crystal  case  method  remark  result
reaction Rh(acac)(cod)* → Rh(CH3C(O)CHC(CH2)O)(cod)* + H* on Rh(111) precovered with 23.5 B per nm²  1.57 nm² cell, acac: acetylacetonate, cod: 1,5-cyclooctadiene  rev-vdW-DF2  this method missed its lab check on clean surfaces' barriers; the layer has a lower arrangement that the search missed; the surface itself rearranges; the search may have missed a lower arrangement of the layer  saddle-point energy with respect to the gaseous reactant -1.44 eV
reaction MoH2(EtCp)2* → MoH2(EtCp)* + (EtCp)* on Mo(110) precovered with 9.1 H per nm²  supercell area of 1.75 nm²  optB88-vdW//rev-vdW-DF2  the same calculation in rev-vdW-DF2 missed its lab check on clean surfaces' barriers; only an estimate, as no saddle converged  saddle-point energy with respect to the gaseous reactant -3.79 eV; ΔE$_{TS}$ relative to the clean surface (gas-phase reference for both) 0.52 eV
elementary step *(CH3)2NNH2 → *CH3N(CH2)NH2 + *H on Ru(0001) in the presence of 1.9 adsorbed MeCp per nm²  supercell area of 1.59 nm²  RPBE//rev-vdW-DF2  any barrier to entering the layer is left out  saddle-point energy with respect to the gaseous reactant 0.97 eV